Simulation summary

With r2SCAN0, we obtain for LiNiBr4 (I-4) (remark: not the ground state) a largest atomic spin magnetic moment of 1.905 μB.
Calculations on Sr2IrPtC2 (Pmmm, no. 47) with HISS yield a DOS within ~0.4 eV of EF of 0.254 states/eV per atom.